Simulation summary

Within RPBE, a self-adatom on bcc Mo(321) (ideal bulk termination) (remark: the same calculation in r2SCAN missed its lab check) is found to have a migration barrier (along [-111]) of 0.64 eV, an activation energy of diffusion, formation plus migration (along [-111]) of 1.20 eV, a migration barrier (across [-111]) of 1.53 eV and an activation energy of diffusion, formation plus migration (across [-111]) of 2.08 eV.